| Formula | Space group | System | Theory | Remark | Result |
|---|---|---|---|---|---|
| Li2PbNP | P4/mmm | - | RPBE | - | C33 112.7 GPa; C44 19.43 GPa |
| monoclinic MgNa<sub>2</sub>SnSe<sub>4</sub> | C2/m | - | PBEsol | doubtful: the gap is so narrow that the bands may be inverted | harmonic mean of the directional hole effective masses 0.698 m₀ |
| SnSi5C6 | P3m1 | - | GFN1-xTB (tight binding) | - | C13 82.61 GPa; C33 424.7 GPa; C44 96.79 GPa |
| rhombohedral PbFe<sub>2</sub>ZrO<sub>6</sub> | R3 | under uniaxial strain of -1% in the [0001] direction | PBE | doubtful: the k-points may have missed a band edge, or a crossing of bands | m<sub>e</sub>* 7.62 m₀ |
| cubic LaIn<sub>3</sub> | Pm-3m | - | PBE | - | N(E) within ~0.2 eV of E<sub>F</sub> 0.508 states/eV per atom; G<sub>H</sub> 27.12 GPa; Hill-averaged Young's modulus 68.79 GPa; C11 82.68 GPa; C12 32.89 GPa; C44 28.71 GPa |
| monoclinic Mo<sub>4</sub>S<sub>5</sub>Se<sub>3</sub> | Pm | - | PBE+D3(BJ) | - | theoretical energy band gap 0.74 eV |
| IrAgCu2 | Pmm2 | - | PET-OMat-S (machine-learned potential) | - | lowest optical phonon frequency at Γ (imaginary shown as negative) 85.54 cm⁻¹ |
| monoclinic LaTaO<sub>4</sub> | P2/c | with the lattice vectors of YTaO<sub>4</sub> | r²SCAN | - | mean distance to the closest neighbouring atom 1.966 angstrom; mean La-site bond distance (CN = 8) 2.397 angstrom |